Calculated properties

[r2SCAN+SOC] tetragonal La2ZrO2 in I4/mmm, #139: density of states within about 0.2 eV of the Fermi energy = 1.442 states/eV per atom